| Crystal | Symmetry | Functional | μe in the photodiode [cm²/Vs] | Hole mobility in the photodiode [cm²/Vs] |
|---|---|---|---|---|
| CdSbS2Cl | Pnma | AMSET (on r²SCAN's bands) | 25.3 | 2.9 |